tetragonal GeSi₄ (I4̄m2)
functional: HSE
remark: without LO-TO splitting
top optical phonon: 511 cm⁻¹